Ru at the fcc Cu Σ7 (321)[-111] symmetric tilt GB, solute swapped for a Cu atom 3.4 Å from the plane of the boundary, one per 0.96 nm² of boundary area; r²SCAN (remark: this method missed its lab check); segregation energy from a substitutional site in bulk Cu (negative if bound) -0.05 eV